DFT results

| Formula | Space group | Case | Theory | Remark | γ_surf [J/m2] |
|---|---|---|---|---|---|
| MgPd2Sn | Fm-3m, #225 | (111) face | r2SCAN meta-GGA | - | 1.22 |
| MgCd2ZnSb4 | P21, #4 | (010) face | r2SCAN meta-GGA | - | 0.41 |
| CsNbO2F2 | Pc, #7 | (010) face | DFT (PBEsol) | - | 0.25 |
| BaAgP | P63/mmc, #194 | (11-24) face | r2SCAN+rVV10 | - | 0.86 |
| 3R-LiTiS2 | R-3m, #166 | (10-17) face | r2SCAN meta-GGA | - | 0.47 |
| WMo3Te8 | R3m, #160 | (0001) face | r2SCAN+rVV10 | - | 0.19 |
| Ti4GeB4N | P63/mmc, #194 | (10-17) face | r2SCAN meta-GGA | - | 2.46 |
| K2NaAlH6 | Fm-3m | (100) surface | r2SCAN+rVV10 | - | 0.47 |
| WO3 | P21/c, #14 | (100) face | r2SCAN meta-GGA | perhaps lowered by a distortion | 0.64 |
| ilmenite-type MgSnO3 | R-3 | (0001) surface | r2SCAN meta-GGA | - | 1.06 |
| GeAs | Pnnm, #58 | (110) face | r2SCAN meta-GGA | - | 0.33 |
| KBa2PbTi2Nb2O12 | P-4m2, #115 | (102) face | r2SCAN meta-GGA | - | 0.99 |